amorphous oxide of In and Ga in the atomic ratio 1:2, O atom (bonded to 1 In and 2 Ga; 3.27 Å from the defect) at interstitial H (charge -1; as a hydroxyl; nearest metals Ga at 2.3 Å, Ga at 2.4 Å, Ga at 2.6 Å, Ga at 3.0 Å and In at 3.3 Å) by LAK on r2SCAN geometries (remark: such values missed their lab check; a learned potential made the glass; metals trap two of the electrons, and in HSE06 such forms are almost never as stable as charge +1) → oxygen-17 quadrupolar coupling C_Q 3.81 MHz
amorphous oxide of In and Ga in the atomic ratio 3:1, O atom (neighbours In at 2.06 Å (which has 5 O), In at 2.09 Å (4 O), In at 2.14 Å (6 O); 3.53 Å from the defect) at an O vacancy (charge +2; the missing O was bonded to 3 In; nearest metals In at 2.5 Å, In at 2.6 Å, In at 2.9 Å, Ga at 3.1 Å and In at 3.2 Å) by r2SCAN meta-GGA (remark: such values missed their lab check; a learned potential made the glass; includes a lasting rearrangement of the glass) → oxygen-17 quadrupolar coupling C_Q 5.36 MHz, electric field gradient asymmetry parameter 0.45
amorphous oxide of Ga and Zn in the atomic ratio 5:1, O atom (bonded to 3 Ga; 3.89 Å from the defect) at an O vacancy with one H 2.4 Å away (charge -1; as H on metal; the missing O was bonded to 2 Ga and 1 Zn; the metals nearest to the vacant site are Ga at 1.5 Å, Zn at 1.7 Å, Ga at 2.1 Å, Ga at 2.6 Å and Ga at 2.9 Å) by r2SCAN meta-GGA (remark: such values missed their lab check; a learned potential made the glass; metals trap two of the electrons) → oxygen-17 quadrupolar coupling C_Q 5.55 MHz, electric field gradient asymmetry parameter 0.37
amorphous InGaZnO_x (In/Ga/Zn molar ratio 10/1/1), O atom (bonded to 1 In, 1 Ga and 1 Zn; 1.82 Å from the defect) at an O vacancy (charge +2; the missing O was bonded to 3 In and 1 Ga; nearest metals Ga at 2.0 Å, In at 2.3 Å, In at 2.4 Å, In at 2.9 Å and In at 3.5 Å) by r2SCAN meta-GGA (remark: such values missed their lab check; a learned potential made the glass; includes a lasting rearrangement of the glass) → oxygen-17 quadrupolar coupling C_Q 4.16 MHz, electric field gradient asymmetry parameter 0.19
amorphous oxide of In and Zn in the atomic ratio 1:3, O atom (bonded to 3 In and 1 Zn; 3.53 Å from the defect) at interstitial H (charge -1; as H on metal; nearest metals In at 1.8 Å, Zn at 2.5 Å, Zn at 2.6 Å, Zn at 2.7 Å and Zn at 3.2 Å) by HSE06 on r2SCAN geometries (remark: such values missed their lab check; a learned potential made the glass; usually not the lowest form at this charge) → oxygen-17 quadrupolar coupling C_Q -2.76 MHz
amorphous InGaZnO_x (In/Ga/Zn molar ratio 3/1/1), O atom (bonded to 2 In and 1 Ga at 1.85 to 2.21 Å), pristine, quenched model 7 by LAK on r2SCAN geometries (remark: such values missed their lab check; a learned potential made the glass) → oxygen-17 quadrupolar coupling C_Q 3.99 MHz
amorphous InGaZnO_x (In/Ga/Zn molar ratio 1/3/6), O atom (bonded to 1 Ga and 2 Zn; 2.60 Å from the defect) at an O vacancy holding one H (charge -1; as H on metal; the missing O was bonded to 2 Ga and 2 Zn; nearest metals Zn at 1.8 Å, Zn at 2.2 Å, Ga at 2.7 Å, Ga at 3.1 Å and Ga at 3.4 Å) by LAK on r2SCAN geometries (remark: such values missed their lab check; a learned potential made the glass; it may ionize in a larger cell; metals trap two of the electrons, and in HSE06 such forms are almost never as stable as charge +1) → oxygen-17 quadrupolar coupling C_Q 4.04 MHz
amorphous InGaZnO_x (In/Ga/Zn molar ratio 4/1/1), O atom (bonded to 3 In; 3.22 Å from the defect) at an O vacancy (charge 0; the missing O was bonded to 4 In; nearest metals In at 2.0 Å, In at 2.1 Å, In at 2.5 Å, In at 2.7 Å and Ga at 3.4 Å) by HSE06 on r2SCAN geometries (remark: such values missed their lab check; a learned potential made the glass) → oxygen-17 quadrupolar coupling C_Q 5.83 MHz
amorphous oxide of Ga and Zn in the atomic ratio 1:1, O atom (bonded to 2 Ga and 1 Zn; to 2 Ga and 2 Zn without the defect; 2.38 Å from the defect) at interstitial H (charge +1; as a hydroxyl; nearest metals Zn at 2.3 Å, Ga at 2.3 Å, Zn at 2.4 Å, Ga at 2.6 Å and Ga at 2.6 Å) by LAK on r2SCAN geometries (remark: such values missed their lab check; a learned potential made the glass) → oxygen-17 quadrupolar coupling C_Q 3.45 MHz
amorphous oxide of In and Zn in the atomic ratio 1:1, O atom (bonded to 4 In; 2.91 Å from the defect) at an O vacancy holding one H (charge +1; as H on metal; the missing O was bonded to 2 In and 2 Zn; nearest metals Zn at 1.9 Å, In at 2.1 Å, Zn at 2.6 Å, In at 3.0 Å and In at 3.6 Å) by r2SCAN meta-GGA (remark: such values missed their lab check; a learned potential made the glass) → oxygen-17 quadrupolar coupling C_Q -1.75 MHz, electric field gradient asymmetry parameter 0.40
amorphous In-Zn oxide (In:Zn = 2:1), O atom (neighbours In at 2.11 Å (which has 5 O), In at 2.16 Å (5 O), In at 2.19 Å (6 O), In at 2.31 Å (6 O); 2.42 Å from the defect) at an O vacancy (charge 0; the missing O was bonded to 4 In; nearest metals In at 2.0 Å, In at 2.0 Å, In at 2.5 Å, In at 2.6 Å and In at 3.3 Å) by r2SCAN meta-GGA (remark: such values missed their lab check; a learned potential made the glass; it may ionize in a larger cell; includes a lasting rearrangement of the glass; the sign means little, as η is near 1) → oxygen-17 quadrupolar coupling C_Q -2.55 MHz, electric field gradient asymmetry parameter 0.90
amorphous oxide of Ga and Zn in the atomic ratio 2:1, O atom (bonded to 1 Ga and 2 Zn at 1.80 to 2.02 Å), pristine, quenched model 4 by r2SCAN with semicore states (remark: such values missed their lab check; a learned potential made the glass; the sign means little, as η is near 1) → oxygen-17 quadrupolar coupling C_Q -3.16 MHz
amorphous oxide of In and Zn in the atomic ratio 5:1, O atom (of a hydroxyl; neighbours In at 2.17 Å (which has 5 O), In at 2.30 Å (5 O), In at 2.36 Å (5 O); H at 0.970 Å; 0.97 Å from the defect) at two interstitial H from a split H2 (charge 0; as one H on metal and a hydroxyl; the metals nearest to either H are In at 1.8 Å, Zn at 2.3 Å, Zn at 2.4 Å, In at 2.8 Å and In at 2.8 Å) by r2SCAN meta-GGA (remark: such values missed their lab check; a learned potential made the glass) → oxygen-17 quadrupolar coupling C_Q -6.29 MHz, electric field gradient asymmetry parameter 0.22
amorphous InGaZnO_x (In/Ga/Zn molar ratio 3/1/2), O atom (bonded to 1 In, 1 Ga and 1 Zn; 3.88 Å from the defect) at interstitial H (charge -1; as a hydroxyl; nearest metals Ga at 2.3 Å, In at 2.6 Å, In at 2.8 Å, In at 2.8 Å and Ga at 3.0 Å) by HSE06 on r2SCAN geometries (remark: such values missed their lab check; a learned potential made the glass; it may ionize in a larger cell; metals trap two of the electrons, and in HSE06 such forms are almost never as stable as charge +1) → oxygen-17 quadrupolar coupling C_Q 5.01 MHz
amorphous In-Ga oxide (In:Ga = 2:1), O atom (bonded to 1 In and 2 Ga; 3.56 Å from the defect) at interstitial H (charge +1; as a hydroxyl; nearest metals In at 2.5 Å, In at 2.6 Å, In at 2.7 Å, In at 2.7 Å and Ga at 3.2 Å) by r2SCAN meta-GGA (remark: such values missed their lab check; a learned potential made the glass) → oxygen-17 quadrupolar coupling C_Q 5.20 MHz, electric field gradient asymmetry parameter 0.17
amorphous oxide of Ga and Zn in the atomic ratio 1:5, O atom (bonded to 1 Ga and 3 Zn; 3.72 Å from the defect) at interstitial H (charge -1; as a hydroxyl; nearest metals Zn at 2.5 Å, Zn at 2.5 Å, Zn at 3.3 Å, Zn at 3.4 Å and Zn at 3.6 Å) by HSE06 on r2SCAN geometries (remark: such values missed their lab check; a learned potential made the glass; it may ionize in a larger cell; metals trap two of the electrons, and in HSE06 such forms are almost never as stable as charge +1) → oxygen-17 quadrupolar coupling C_Q 2.18 MHz
amorphous In-Ga-Zn oxide (In:Ga:Zn = 5:1:3), O atom (bonded to 4 In at 2.15 to 2.39 Å), defect-free, quenched sample 5 by r2SCAN with semicore states (remark: such values missed their lab check; a learned potential made the glass) → oxygen-17 quadrupolar coupling C_Q 2.79 MHz
amorphous InGaZnO_x (In/Ga/Zn molar ratio 3/2/1), O atom (bonded to 1 In, 1 Ga and 2 Zn at 1.87 to 2.10 Å), pristine, quenched model 8 by r2SCAN with semicore states (remark: such values missed their lab check; a learned potential made the glass) → oxygen-17 quadrupolar coupling C_Q 1.41 MHz
amorphous InGaZnO_x (In/Ga/Zn molar ratio 1/4/1), O atom (bonded to 1 In, 1 Ga and 1 Zn; 2.83 Å from the defect) at an O vacancy (charge 0; the missing O was bonded to 1 In and 2 Ga; nearest metals Ga at 1.8 Å, In at 1.8 Å, Ga at 2.6 Å, Ga at 3.3 Å and Ga at 3.3 Å) by r2SCAN meta-GGA (remark: such values missed their lab check; a learned potential made the glass) → oxygen-17 quadrupolar coupling C_Q 5.52 MHz, electric field gradient asymmetry parameter 0.51
amorphous InGaZnO_x (In/Ga/Zn molar ratio 5/1/6), O atom (bonded to 2 In and 2 Zn; 3.10 Å from the defect) at interstitial H (charge -1; as H on metal; nearest metals Zn at 1.6 Å, In at 2.0 Å, Zn at 2.4 Å, Zn at 2.6 Å and Zn at 3.2 Å) by HSE06 on r2SCAN geometries (remark: such values missed their lab check; a learned potential made the glass; usually not the lowest form at this charge; includes a lasting rearrangement of the glass) → oxygen-17 quadrupolar coupling C_Q 2.18 MHz
amorphous oxide of In and Zn in the atomic ratio 1:5, O atom (bonded to 2 In and 1 Zn at 1.90 to 2.13 Å), pristine, quenched model 5 by LAK on r2SCAN geometries (remark: such values missed their lab check; a learned potential made the glass) → oxygen-17 quadrupolar coupling C_Q 2.58 MHz
amorphous oxide of In and Ga in the atomic ratio 1:5, O atom (bonded to 3 Ga; 3.41 Å from the defect) at interstitial H (charge -1; as a hydroxyl; nearest metals Ga at 2.3 Å, Ga at 2.5 Å, Ga at 2.6 Å, Ga at 2.7 Å and Ga at 2.7 Å) by HSE06 on r2SCAN geometries (remark: such values missed their lab check; a learned potential made the glass; metals trap two of the electrons, and in HSE06 such forms are almost never as stable as charge +1; includes a lasting rearrangement of the glass) → oxygen-17 quadrupolar coupling C_Q 5.33 MHz
amorphous In-Ga-Zn oxide (In:Ga:Zn = 2:3:1), O atom (bonded to 1 In, 1 Ga and 2 Zn at 1.85 to 2.19 Å), defect-free, quenched sample 3 by r2SCAN with semicore states (remark: such values missed their lab check; a learned potential made the glass) → oxygen-17 quadrupolar coupling C_Q -2.91 MHz
amorphous InGaZnO_x (In/Ga/Zn molar ratio 2/1/3), O atom (bonded to 1 In, 1 Ga and 2 Zn; 2.98 Å from the defect) at an O vacancy with one H 2.6 Å away (charge -1; as H on metal; the missing O was bonded to 3 In and 1 Zn; the metals nearest to the vacant site are In at 1.8 Å, Zn at 2.3 Å, In at 2.3 Å, In at 2.6 Å and Zn at 2.8 Å) by LAK on r2SCAN geometries (remark: such values missed their lab check; a learned potential made the glass; it may ionize in a larger cell; metals trap two of the electrons, and in HSE06 such forms are almost never as stable as charge +1; the sign means little, as η is near 1) → oxygen-17 quadrupolar coupling C_Q -2.07 MHz
amorphous form of In2O3, O atom (bonded to 4 In at 2.13 to 2.27 Å), pristine, quenched model 5 by r2SCAN with semicore states (remark: such values missed their lab check; a learned potential made the glass) → oxygen-17 quadrupolar coupling C_Q 1.69 MHz
amorphous InGaZnO_x (In/Ga/Zn molar ratio 1/1/4), O atom (bonded to 1 In and 3 Zn; 2.87 Å from the defect) at interstitial H (charge -1; as a hydroxyl; nearest metals Zn at 2.5 Å, Zn at 2.7 Å, Zn at 2.8 Å, Zn at 2.8 Å and Ga at 3.0 Å) by HSE06 on r2SCAN geometries (remark: such values missed their lab check; a learned potential made the glass; metals trap two of the electrons, and in HSE06 such forms are almost never as stable as charge +1) → oxygen-17 quadrupolar coupling C_Q -2.04 MHz